First-principles data

Compound & Space group & Theory & Formation energy from the elements [eV per atom] \\
\hline
Sr2LuPO6 & Fm-3m & SevenNet-0 (machine-learned potential) & -2.9 \\